Calculated properties

pyroxene-type BiGaO3(010)
functional: band alignment in G0W0 (on r2SCAN's bands)
G0W0 limiting barrier height from GaAs: 0.13 eV